DFT results

In4TeS3 (Pm) by WC (remark: doubtful: it includes the strain energy of another functional's geometry) → energy of mixing from InS and InTe in the Pnnm structure 33.84 meV/atom
Cs2Tl3Br5 (C2/m, monoclinic), point defect F_{i}^{0}, 30-site supercell, all Δμ = 0 relative to the elemental phases by optPBE-vdW (remark: doubtful: it includes the strain energy of another functional's geometry) → defect formation energy -1.56 eV